{"compound": "0.5 ML O(3-fold hollow)/Mo(110)-(2×1)", "system": "surface Mo atom (bonded to O and 10 Mo, and to N of the adsorbate; 0.9 Å below the adsorbate-free surface's top heavy atom) beside the adsorbed product of the step SiH3(NiPr2) → SiH3* + NiPr2*, θ = 0.89 nm⁻²", "method": "r2SCAN on r2SCAN+rVV10 geometries", "remark": "the product may have lower forms", "ground-state partial charge on Mo from Bader analysis [e]": 0.68, "Bader charge of Mo with the core hole (hole charge included) [e]": 0.24}